Calculated properties

Formula & Space group & Method & Width of hyperbolic range [eV] & Mean interband ε2 from 800 to 2500 nm \\
\hline
tetragonal Ga$_{2}$ZnNi$_{5}$ & I4/mmm, No. 139 & DFT-r2SCAN & 0.00 & 32 \\
orthorhombic Cu$_{2}$Pt$_{3}$Fe$_{2}$ & Cmmm, No. 65 & DFT-r2SCAN & 0.00 & 42 \\
Ca2ScPt7As3 & I-4m2 & DFT-r2SCAN & 0.00 & 33 \\
orthorhombic Cu$_{2}$Sc$_{2}$Y & Cmcm, No. 63 & DFT-r2SCAN & 0.00 & 34 \\
BaPdAl & P4/nmm & r²SCAN+rVV10 & 0.00 & 29 \\
monoclinic GaZn$_{11}$Ca & C2/m, No. 12 & DFT-r2SCAN & 0.00 & 71 \\
orthorhombic RhTi$_{2}$Zr & Immm, No. 71 & DFT-r2SCAN & 0.00 & 46 \\
orthorhombic Ag$_{3}$La & Cmcm, No. 63 & DFT-r2SCAN & 0.00 & 38 \\
tetragonal CuPd$_{2}$Rh & P4/mmm, No. 123 & DFT-r2SCAN & 0.00 & 58 \\
tetragonal In$_{2}$Au$_{2}$Ag & P4/mbm, No. 127 & DFT-r2SCAN & 0.00 & 47 \\
orthorhombic Bi$_{3}$PdCa & Amm2, No. 38 & r²SCAN+rVV10 & 0.00 & 52 \\
tetragonal PdAgF$_{4}$ & I4/mcm, No. 140 & DFT-r2SCAN & 0.00 & 5.4 \\